Relaxed structures from a DFT study of interstitial H near the interface of Al2O3 on In0.5Ga0.5As(110)

They can include metastable forms and reference structures, such as a clean host or a free molecule. Learned potentials proposed many of the starting structures, and made any amorphous part.

A periodic cell (Al60As54Ga30H5In24O90, charge +1), relaxed in r2SCAN:
263
Lattice="11.849 0 0 0 12.4576 0 0.4713 -0.3127 30.4117" pbc="T T T"
As 1.663 4.14 0.099
As 1.637 8.255 0.156
As 7.356 8.282 0.172
As 1.632 -0.004 0.296
As 7.836 4.161 0.457
Ga 3.104 6.212 0.453
Ga 9.073 1.909 0.677
Ga 8.897 6.488 0.675
Ga 8.932 10.047 0.735
Ga 2.766 2.111 0.847
Ga 2.732 10.318 0.819
As 7.715 12.298 0.788
H 8.518 12.302 2.074
In 0.231 4.146 2.327
In 0.285 8.236 2.422
In 6.111 4.182 2.513
In 6.053 8.228 2.464
In 0.172 12.371 2.493
As 10.498 2.046 2.64
As 4.45 2.135 2.613
As 4.429 6.18 2.557
As 10.447 6.216 2.553
As 4.403 10.275 2.605
As 10.45 10.254 2.637
In 5.841 12.417 2.703
As 1.732 -0.049 4.619
As 1.691 4.131 4.557
As 7.668 4.119 4.624
Ga 3.124 6.166 4.647
Ga 9.041 6.199 4.637
As 1.742 8.232 4.609
As 7.635 8.251 4.577
As 7.61 -0.045 4.667
Ga 9.006 2.032 4.663
Ga 3.062 2.068 4.691
Ga 3.072 10.319 4.695
Ga 8.998 10.323 4.657
In 0.125 -0.041 6.695
As 4.446 2.041 6.748
As 10.368 2.026 6.733
In 0.116 4.106 6.662
In 6.069 4.105 6.723
As 4.458 6.168 6.72
As 10.371 6.181 6.72
In 6.059 8.241 6.686
In 0.117 8.255 6.671
As 4.469 10.328 6.722
As 10.372 10.339 6.704
In 6.048 -0.035 6.778
As 1.715 -0.046 8.78
As 7.652 -0.041 8.843
Ga 3.067 2.041 8.818
Ga 9.018 2.03 8.83
As 1.695 4.106 8.769
As 7.652 4.099 8.819
Ga 3.069 6.178 8.769
Ga 9.015 6.179 8.809
As 1.708 8.258 8.758
As 7.656 8.253 8.771
Ga 3.079 10.332 8.767
Ga 9.012 10.338 8.773
As 4.452 6.165 10.818
In 6.047 8.236 10.844
As 4.475 10.329 10.798
As 10.361 10.335 10.834
In 6.036 -0.028 10.916
In 11.972 -0.044 10.867
As 4.433 2.032 10.901
As 10.364 2.031 10.924
In 6.052 4.093 10.906
In 11.978 4.092 10.882
As 10.381 6.173 10.89
In 11.975 8.261 10.857
Ga 8.913 10.353 12.838
As 1.752 -0.082 12.933
Ga 3.107 6.171 12.877
As 7.614 8.23 12.946
As 1.757 8.257 12.909
Ga 3.153 10.325 12.864
As 7.591 -0.01 13.023
Ga 3.11 2.007 13.008
Ga 8.979 2.035 13.009
As 1.759 4.09 12.95
As 7.61 4.116 13.033
Ga 9 6.177 12.96
As 10.265 10.287 14.844
In 11.841 -0.105 14.87
As 4.585 10.39 14.873
In 12.033 4.106 15.031
As 4.37 6.159 14.998
As 10.431 6.18 15.008
In 5.996 8.205 15.025
In 11.958 8.332 14.952
As 4.459 2.005 15.147
As 10.441 2.055 15.056
In 6.008 4.094 15.146
In 6.229 -0.003 15.309
Ga 2.619 6.463 16.717
Ga 3.05 10.325 16.743
As 1.625 -0.089 16.906
Ga 8.901 10.246 16.887
Ga 2.807 2.035 16.994
As 7.909 3.824 17.046
Ga 9.007 6.018 17.009
As 7.558 8.046 17.164
As 1.402 8.508 17.159
As 1.486 4.254 17.316
Ga 9.592 1.736 17.394
As 7.801 -0.044 17.451
H 4.01 10.495 18.005
O 10.314 9.936 18.247
H 7.134 4.03 18.347
O 3.544 6.621 18.388
O 10.719 2.881 18.719
O 10.592 0.459 18.895
O 3.41 1.438 18.871
O 9.971 5.537 18.929
Al 11.417 4.523 19.134
Al 11.009 11.287 19.119
O 4.821 4.112 19.159
Al 2.148 0.126 19.258
Al 3.573 5.271 19.502
Al 3.835 7.837 19.609
Al 7.013 8.416 19.602
O 5.152 8.998 19.57
Al 9.71 9.089 19.699
O 8.018 9.85 19.666
O 0.798 11.167 19.702
Al 11.287 1.71 19.926
O 8.726 7.656 19.919
Al 3.966 2.677 19.982
O 6.262 11.569 20.041
O 0.827 5.842 20.244
O 1.173 1.31 20.306
O 5.931 2.3 20.287
O 2.621 3.981 20.286
Al 6.173 4.019 20.293
Al 8.952 6.021 20.275
Al 4.853 10.61 20.274
O 3.21 11.313 20.26
O 2.302 8.428 20.359
O 7.277 5.391 20.547
Al 1.897 10.148 20.549
O 4.373 6.489 20.644
O 11.26 8.574 20.643
Al 6.326 0.697 20.69
O 10.054 10.778 20.699
Al 8.086 11.204 20.704
O 11.387 3.859 20.922
Al 0.793 7.462 20.856
O 8.07 0.541 21.034
O 6.622 7.912 21.393
Al 1.366 4.53 21.45
O 10.713 1.235 21.637
Al 5.878 6.28 21.588
O 3.598 2.109 21.682
Al 1.917 1.756 21.841
O 5.369 4.431 21.871
O 9.777 5.931 21.904
Al 11.157 9.982 21.928
O 5.345 0.446 22.084
O 1.17 9.989 22.146
O 4.979 10.207 22.065
Al 9.043 1.398 22.163
Al 10.287 4.241 22.273
O 7.757 10.487 22.349
Al 6.444 9.266 22.507
O 8.814 3.147 22.555
O 1.194 3.1 22.661
O 2.467 5.389 22.656
O 0.524 7.092 22.664
O 1.454 0.449 22.983
Al 11.509 0.442 23.04
Al 4.857 1.979 23
Al 10.602 7.184 22.99
O 10.402 8.911 23.147
Al 4.134 4.951 23.222
O 11.006 11.276 23.25
Al 4.789 11.621 23.203
O 5.319 6.379 23.3
O 8.918 0.478 23.671
O 2.906 8.159 23.727
Al 1.987 9.665 23.684
O 11.161 4.39 23.765
O 6.467 2.009 23.908
Al 1.901 6.619 23.864
Al 7.972 11.393 23.894
Al 7.691 3.232 24.044
O 4.125 0.722 24.148
O 4.279 3.42 24.07
H 6.556 5.413 24.06
O 6.11 8.687 24.123
O 3.241 10.879 24.127
O 6.278 11.672 24.181
O 11.178 1.544 24.371
Al 0.503 2.962 24.367
Al 4.508 7.59 24.374
Al 2.38 0.532 24.511
O 7.139 4.823 24.6
O 10.126 6.732 24.619
Al 10.728 10.06 24.557
O 3.488 6.02 24.836
O 0.71 9.686 24.874
O 8.867 10.292 24.92
O 2.087 2.188 25.033
Al 9.506 1.264 25.227
Al 5.992 0.616 25.304
O 8.826 2.935 25.346
Al 11.248 5.34 25.289
O 0.882 6.429 25.383
Al 3.702 2.782 25.615
O 12.108 3.84 25.904
Al 6.542 8.527 25.851
O 7.743 0.477 25.956
Al 3.355 11.001 25.966
O 2.074 -0.244 26.055
O 7.545 7.027 26.053
O 4.82 8.137 26.088
Al 9.312 7.076 26.155
O 5.039 1.802 26.347
O 10.784 10.34 26.323
O 4.96 11.486 26.291
Al 6.933 5.356 26.363
Al 3.729 5.604 26.562
Al 0.663 9.963 26.74
Al 9 10.122 26.75
O 2.985 3.987 26.756
O 5.35 5.374 26.837
O 10.179 5.655 26.764
O 2.537 9.682 26.796
O 10.099 1.441 26.875
O 7.144 9.826 26.873
Al 1.178 6.843 27.135
Al 9.017 3.042 27.166
Al 1.329 3.674 27.327
O 9.461 8.404 27.282
O 2.905 6.949 27.404
O 7.751 4.305 27.493
Al 3.746 8.546 27.499
O 12.147 8.302 27.567
Al 7.945 0.341 27.728
Al 5.783 10.737 27.678
Al 1.776 0.301 27.844
O 0.957 1.957 27.834
O 0.735 5.307 27.952
O 0.501 11.445 27.953
O 9.098 11.468 27.961
Al 4.981 1.217 28.097
O 3.419 0.549 28.237
O 6.305 -0.12 28.288
Al 11.102 1.852 28.256
O 8.061 1.991 28.275
O 10.423 3.513 28.319
Al 10.854 5.225 28.362
O 4.766 9.568 28.432
Al 10.676 8.275 28.63
Al 10.739 11.481 28.803
Al 6.986 3.296 28.907
O 5.448 2.579 29.035
O 10.508 6.628 29.347
O 10.702 0.704 29.505
O 10.592 9.823 29.503
H 4.645 5.905 29.706

A periodic cell (Al60As54Ga30H5In24O90, charge -1), relaxed in r2SCAN:
263
Lattice="11.849 0 0 0 12.4576 0 0.4713 -0.3127 30.4117" pbc="T T T"
As 1.674 4.125 0.146
As 1.649 8.228 0.177
As 7.388 8.259 0.177
As 1.659 12.429 0.3
As 7.837 4.144 0.428
Ga 3.114 6.188 0.485
Ga 9.098 1.903 0.631
Ga 8.928 6.45 0.653
Ga 8.963 10.03 0.721
Ga 2.789 2.093 0.842
Ga 2.773 10.292 0.776
As 7.756 12.281 0.796
H 8.565 12.3 2.077
In 0.257 4.126 2.355
In 0.304 8.22 2.427
In 6.145 4.165 2.491
In 6.09 8.21 2.46
In 0.204 12.355 2.485
As 10.517 2.027 2.617
As 4.485 2.117 2.608
As 4.463 6.165 2.577
As 10.469 6.197 2.553
As 10.475 10.242 2.635
As 4.436 10.256 2.582
In 5.873 12.398 2.686
Ga 9.037 2.018 4.636
As 1.727 4.119 4.574
As 7.696 4.105 4.611
Ga 9.071 6.185 4.625
As 1.773 8.22 4.607
As 7.668 8.239 4.577
Ga 9.027 10.313 4.649
As 1.763 12.4 4.615
Ga 3.099 2.056 4.681
Ga 3.159 6.156 4.653
Ga 3.104 10.308 4.668
As 7.636 12.401 4.658
In 0.158 -0.048 6.686
As 4.476 2.033 6.744
As 10.398 2.017 6.709
In 0.147 4.096 6.667
In 6.1 4.096 6.706
As 4.493 6.161 6.721
As 10.401 6.172 6.711
In 0.146 8.248 6.661
In 6.091 8.236 6.679
As 4.498 10.322 6.699
As 10.403 10.334 6.696
In 6.078 -0.043 6.766
As 1.736 8.255 8.744
Ga 3.11 10.327 8.743
As 1.746 -0.05 8.77
As 7.682 -0.044 8.828
Ga 3.099 2.038 8.814
Ga 9.051 2.026 8.803
As 1.725 4.103 8.77
As 7.683 4.095 8.799
Ga 3.099 6.175 8.761
Ga 9.048 6.174 8.797
As 7.689 8.25 8.761
Ga 9.045 10.336 8.766
As 4.484 6.167 10.798
In 6.082 8.237 10.836
In 12.001 8.261 10.842
As 4.506 10.327 10.766
As 10.391 10.337 10.826
In 6.064 -0.027 10.901
In 12.003 -0.043 10.86
As 4.458 2.032 10.895
As 10.394 2.031 10.889
In 6.08 4.092 10.884
In 12.008 4.093 10.885
As 10.407 6.172 10.878
Ga 3.182 10.328 12.832
Ga 8.941 10.362 12.836
As 1.782 -0.08 12.917
As 1.786 4.097 12.947
Ga 3.139 6.175 12.857
As 7.643 8.238 12.934
As 1.783 8.26 12.884
As 7.616 -0.003 12.999
Ga 3.137 2.012 13.013
Ga 9.011 2.039 12.974
As 7.634 4.116 12.998
Ga 9.025 6.178 12.953
As 10.284 10.302 14.844
As 4.599 10.406 14.833
In 11.872 -0.1 14.861
In 11.967 8.338 14.922
As 10.467 2.056 14.991
In 12.062 4.106 15.043
As 4.414 6.172 14.956
As 10.453 6.18 14.991
In 6.025 8.23 15.021
In 6.035 4.09 15.118
As 4.469 2.011 15.15
In 6.249 0.008 15.29
Ga 2.641 6.47 16.659
Ga 3.05 10.361 16.704
As 1.622 -0.059 16.907
Ga 8.927 10.287 16.912
Ga 2.804 2.06 17.019
As 7.936 3.831 16.981
Ga 9.032 6.022 17.007
As 7.595 8.077 17.139
As 1.426 8.519 17.107
As 1.52 4.289 17.314
As 7.813 -0.006 17.422
Ga 9.649 1.758 17.354
H 4.028 10.526 17.922
H 7.127 4.011 18.249
O 3.6 6.625 18.297
O 10.32 10.018 18.274
O 10.871 2.852 18.464
O 9.959 5.55 18.848
O 3.381 1.451 18.898
O 10.459 0.518 19.014
O 4.934 4.046 19.145
Al 11.352 4.481 19.16
Al 10.956 11.364 19.222
Al 2.092 0.137 19.292
Al 3.735 5.268 19.39
O 5.107 9.033 19.499
Al 3.817 7.84 19.56
Al 7.002 8.461 19.561
Al 9.732 9.105 19.704
O 8.037 9.879 19.654
O 0.779 11.203 19.706
O 8.741 7.669 19.876
Al 11.16 1.846 19.982
Al 3.985 2.676 20.008
O 6.247 11.545 20.067
Al 8.931 6.016 20.215
O 3.189 11.257 20.237
O 1.093 1.367 20.276
O 2.731 4.075 20.255
O 2.252 8.367 20.286
O 5.909 2.277 20.42
Al 6.207 3.996 20.391
O 7.275 5.391 20.444
O 0.643 5.665 20.403
Al 4.844 10.576 20.353
O 4.42 6.48 20.534
Al 1.854 10.094 20.508
O 11.278 8.573 20.615
Al 6.288 0.65 20.766
O 10.866 3.598 20.758
O 10.054 10.75 20.764
Al 8.076 11.175 20.773
Al 0.729 7.38 20.948
O 8.022 0.506 21.115
O 6.578 7.943 21.267
Al 1.653 4.651 21.548
Al 5.874 6.319 21.563
O 10.649 1.168 21.687
O 3.531 2.124 21.688
Al 1.835 1.793 21.808
O 5.455 4.494 21.926
O 9.665 5.899 21.869
Al 11.175 9.902 21.973
O 5.22 0.373 22.089
O 1.184 9.986 22.136
O 5.017 10.129 22.11
Al 8.99 1.391 22.24
Al 10.155 4.217 22.257
O 7.76 10.442 22.395
O 1.107 3.204 22.529
O 8.704 3.123 22.622
Al 6.514 9.138 22.567
O 0.787 7.132 22.659
O 2.681 5.363 22.784
O 1.4 0.496 22.962
Al 4.808 1.934 23.006
Al 11.452 0.395 23.06
Al 9.621 7.295 23.081
H 8.084 7.703 23.109
O 5.221 6.605 23.167
O 10.453 8.845 23.195
Al 4.772 11.54 23.241
O 11.022 11.215 23.302
Al 4.376 5.013 23.394
O 8.923 0.409 23.717
O 11.081 4.368 23.726
Al 1.955 9.608 23.686
O 6.447 1.933 23.89
Al 1.97 6.637 23.864
O 2.942 8.181 23.905
Al 7.957 11.341 23.945
Al 7.566 3.286 24.124
O 4.291 3.377 24.056
O 3.195 10.872 24.112
O 4.092 0.711 24.186
O 6.083 8.763 24.231
O 6.262 11.665 24.206
Al 0.434 2.994 24.295
O 11.161 1.541 24.368
Al 4.554 7.63 24.443
Al 2.343 0.542 24.48
Al 10.731 10.001 24.6
O 6.857 4.719 24.697
O 10.003 6.693 24.681
O 0.713 9.689 24.916
O 2.046 2.217 24.967
O 3.697 5.997 24.953
O 8.861 10.243 24.974
Al 9.488 1.262 25.23
Al 11.226 5.391 25.207
Al 6.007 0.653 25.269
O 8.8 2.904 25.357
O 0.921 6.402 25.372
Al 3.692 2.757 25.578
O 12.08 3.863 25.839
Al 6.551 8.507 25.931
Al 3.319 10.98 25.943
O 2.068 -0.224 26.038
O 7.719 0.46 25.976
O 7.488 6.991 26.145
O 4.84 8.14 26.194
Al 6.822 5.29 26.33
Al 9.237 6.997 26.25
O 4.914 11.423 26.328
O 5.029 1.786 26.353
O 10.776 10.279 26.386
O 3.005 3.963 26.738
Al 3.808 5.586 26.68
O 10.245 5.654 26.792
O 2.526 9.688 26.843
Al 0.666 9.925 26.764
Al 8.986 10.082 26.801
O 10.094 1.413 26.878
O 7.137 9.814 26.96
Al 1.195 6.797 27.114
Al 8.998 3.039 27.157
Al 1.324 3.659 27.207
O 5.378 5.365 27.193
O 9.439 8.358 27.344
O 7.761 4.307 27.497
O 2.906 6.939 27.455
O 12.163 8.254 27.587
Al 3.739 8.547 27.551
Al 7.916 0.328 27.737
Al 5.742 10.717 27.718
Al 1.772 0.315 27.791
O 0.954 1.969 27.798
O 0.78 5.249 27.952
O 0.509 11.455 27.953
O 9.088 11.462 27.987
Al 4.968 1.208 28.095
Al 11.102 1.846 28.234
O 6.279 -0.135 28.313
O 3.39 0.575 28.265
O 8.046 1.981 28.279
O 10.419 3.492 28.327
Al 10.901 5.189 28.361
O 4.724 9.575 28.538
Al 10.694 8.238 28.636
Al 10.741 11.472 28.779
Al 6.958 3.319 28.854
O 5.443 2.557 29.056
O 10.549 6.584 29.376
O 10.719 0.702 29.503
O 10.614 9.806 29.5
H 4.668 5.888 29.765

A periodic cell (Al60As54Ga30H5In24O90, charge -1), relaxed in r2SCAN:
263
Lattice="11.849 0 0 0 12.4576 0 0.4713 -0.3127 30.4117" pbc="T T T"
As 1.668 4.131 0.131
As 1.627 8.22 0.18
As 7.347 8.255 0.181
As 1.654 12.435 0.28
As 7.8 4.133 0.449
Ga 3.104 6.192 0.496
Ga 9.064 1.895 0.634
Ga 8.884 6.446 0.655
Ga 8.927 10.024 0.717
Ga 2.791 2.1 0.821
Ga 2.761 10.287 0.752
As 7.721 12.276 0.792
H 8.532 12.287 2.071
In 0.239 4.123 2.34
In 0.282 8.216 2.429
In 6.117 4.163 2.514
As 10.445 6.192 2.541
In 6.061 8.21 2.472
In 0.194 12.351 2.467
As 10.501 2.021 2.605
As 4.463 2.113 2.61
As 4.438 6.164 2.596
As 10.455 10.242 2.621
As 4.409 10.256 2.578
In 5.849 12.394 2.694
Ga 9.024 2.014 4.631
As 1.704 4.115 4.568
As 7.683 4.101 4.617
Ga 9.056 6.181 4.623
As 1.749 8.216 4.614
As 7.653 8.237 4.577
Ga 9.014 10.311 4.645
As 1.741 12.393 4.608
Ga 3.075 2.05 4.681
Ga 3.135 6.153 4.67
Ga 3.083 10.303 4.668
As 7.62 12.398 4.659
In 0.143 -0.055 6.685
As 4.459 2.027 6.74
As 10.385 2.012 6.702
In 0.133 4.092 6.669
In 6.082 4.092 6.708
As 4.475 6.158 6.736
As 10.387 6.168 6.709
In 0.131 8.245 6.675
In 6.077 8.232 6.684
As 4.482 10.316 6.699
As 10.386 10.328 6.698
In 6.063 -0.049 6.769
Ga 3.099 10.321 8.749
As 1.733 -0.057 8.769
As 7.668 -0.05 8.83
Ga 3.087 2.031 8.816
Ga 9.038 2.021 8.794
As 1.715 4.098 8.772
As 7.671 4.09 8.793
Ga 3.087 6.173 8.784
Ga 9.037 6.17 8.797
As 7.675 8.244 8.767
As 1.722 8.251 8.76
Ga 9.031 10.33 8.772
As 4.466 6.166 10.83
In 6.071 8.232 10.847
As 4.496 10.322 10.774
As 10.379 10.33 10.834
In 11.994 -0.052 10.862
In 6.055 -0.035 10.91
As 4.45 2.026 10.894
As 10.388 2.026 10.871
In 6.065 4.093 10.874
In 12.002 4.09 10.89
As 10.401 6.169 10.875
In 11.995 8.258 10.867
Ga 3.178 10.324 12.847
As 1.773 -0.087 12.92
Ga 8.999 2.036 12.943
Ga 3.13 6.178 12.907
As 7.631 8.23 12.946
As 1.776 8.262 12.915
Ga 8.936 10.35 12.852
As 7.611 -0.011 13.006
Ga 3.128 2.004 13.014
As 1.783 4.095 12.953
As 7.628 4.118 12.974
Ga 9.023 6.179 12.951
As 4.603 10.393 14.844
In 11.862 -0.114 14.866
As 10.474 2.054 14.931
As 10.283 10.287 14.863
In 12.057 4.11 15.045
As 4.389 6.171 15.027
As 10.461 6.191 14.983
In 6.027 8.215 15.05
In 11.989 8.338 14.979
As 4.468 2.004 15.144
In 6.02 4.094 15.082
In 6.249 -0.001 15.305
Ga 3.079 10.352 16.736
Ga 2.648 6.461 16.798
As 1.626 -0.081 16.902
As 7.927 3.875 16.914
Ga 8.926 10.268 16.935
Ga 2.81 2.036 17.015
Ga 9.053 6.049 17.005
Ga 9.547 1.839 17.23
As 7.583 8.08 17.174
As 1.446 8.526 17.177
As 1.511 4.256 17.319
As 7.828 0 17.431
H 4.072 10.547 17.946
H 7.104 3.989 18.164
O 10.335 9.964 18.286
O 10.795 2.793 18.406
O 3.569 6.622 18.464
O 10.047 5.574 18.776
O 3.393 1.437 18.875
O 10.453 0.449 19.049
Al 11.351 4.404 19.046
O 5.026 4.021 19.134
Al 10.981 11.319 19.213
Al 2.095 0.12 19.279
Al 3.924 5.281 19.512
Al 7.033 8.435 19.644
O 5.149 9.037 19.586
Al 3.943 7.783 19.746
Al 9.739 9.074 19.725
O 8.059 9.863 19.68
O 0.799 11.15 19.708
Al 11.139 1.801 19.937
O 8.759 7.631 19.855
Al 4.041 2.655 19.972
O 6.267 11.547 20.076
O 1.086 1.343 20.248
Al 9.047 5.988 20.197
O 3.19 11.266 20.246
O 2.838 4.088 20.258
O 7.479 5.217 20.348
O 5.92 2.265 20.419
Al 6.27 3.99 20.428
O 0.743 5.682 20.423
O 2.335 8.332 20.434
Al 4.848 10.609 20.354
Al 1.884 10.079 20.539
O 4.752 6.444 20.582
O 10.923 3.582 20.689
O 11.296 8.526 20.67
Al 6.313 0.653 20.774
O 10.069 10.722 20.77
Al 8.099 11.184 20.77
Al 0.793 7.365 20.924
O 8.046 0.518 21.103
O 6.705 8.02 21.387
Al 1.693 4.605 21.498
O 3.522 2.089 21.637
O 10.644 1.2 21.688
Al 1.829 1.762 21.78
O 9.953 5.929 21.775
Al 6.272 6.282 21.864
O 5.542 4.419 22.002
Al 11.163 9.937 21.984
O 5.245 0.4 22.097
O 4.95 10.198 22.136
Al 8.983 1.432 22.228
Al 10.209 4.202 22.203
O 1.163 9.977 22.156
O 7.729 10.509 22.412
O 1.135 3.189 22.509
O 8.728 3.166 22.604
Al 6.433 9.261 22.57
O 2.625 5.438 22.735
O 0.56 7.086 22.734
H 7.605 6.024 22.769
O 1.375 0.491 22.958
Al 4.793 1.992 22.956
Al 10.601 7.139 22.981
Al 11.427 0.419 23.06
O 5.108 6.627 23.177
O 10.396 8.871 23.188
O 10.995 11.238 23.307
Al 4.738 11.618 23.272
Al 4.352 5.027 23.352
O 8.902 0.458 23.71
O 11.119 4.374 23.702
Al 1.921 9.66 23.719
O 6.438 2.008 23.844
Al 1.949 6.607 23.931
O 2.849 8.188 23.878
O 4.187 3.394 24.013
Al 7.928 11.403 23.955
O 4.062 0.751 24.149
Al 7.521 3.413 24.075
O 3.144 10.917 24.138
O 6.097 8.758 24.209
O 6.234 11.725 24.242
Al 0.448 2.987 24.286
O 11.139 1.572 24.359
Al 4.487 7.649 24.43
Al 2.323 0.529 24.478
O 10.09 6.689 24.606
Al 10.675 10.034 24.606
O 6.624 4.646 24.825
O 0.656 9.688 24.922
O 2.014 2.203 24.975
O 3.574 6.016 24.957
O 8.824 10.287 24.969
Al 6.05 0.79 25.207
Al 9.457 1.347 25.203
Al 11.201 5.323 25.244
O 8.764 2.997 25.33
O 0.871 6.387 25.396
Al 3.652 2.766 25.554
O 12.061 3.834 25.85
Al 6.512 8.5 25.915
O 2.006 -0.218 26.044
O 7.708 0.542 25.954
Al 3.254 10.985 25.982
O 7.467 6.983 26.08
Al 9.22 7.002 26.129
O 4.783 8.171 26.159
O 5.006 1.802 26.322
O 4.85 11.347 26.349
Al 6.741 5.318 26.396
O 10.73 10.295 26.391
O 2.976 3.964 26.74
Al 3.751 5.603 26.684
O 10.157 5.629 26.75
Al 0.611 9.928 26.779
Al 8.937 10.085 26.788
O 10.044 1.464 26.854
O 2.464 9.679 26.858
O 7.102 9.796 26.957
Al 8.93 3.075 27.149
Al 1.144 6.806 27.137
Al 1.298 3.658 27.236
O 5.31 5.51 27.264
O 9.402 8.343 27.265
O 7.685 4.322 27.542
O 2.851 6.953 27.463
O 12.102 8.256 27.587
Al 3.701 8.55 27.552
Al 7.876 0.347 27.714
Al 5.704 10.696 27.721
Al 1.718 0.323 27.804
O 0.901 1.976 27.819
O 0.71 5.254 27.947
O 0.46 11.456 27.961
O 9.035 11.477 27.96
Al 4.934 1.201 28.062
O 3.35 0.59 28.226
Al 11.04 1.866 28.226
O 6.244 -0.137 28.28
O 8.005 1.99 28.279
O 10.353 3.509 28.331
Al 10.823 5.2 28.336
Al 10.61 8.236 28.601
O 4.697 9.547 28.558
Al 10.682 11.476 28.762
Al 6.916 3.305 28.888
O 5.396 2.542 29.045
O 10.476 6.592 29.346
O 10.662 0.707 29.483
O 10.537 9.803 29.466
H 4.674 5.898 29.796
